crystal; symmetry; system; functional; remark; γ_surf [J m⁻²]
Hf5CuZn4; P4/mmm; (110) surface, 9.2 Å film; DFT-HSE06; doubtful: it includes the strain energy of another functional's geometry; 1.9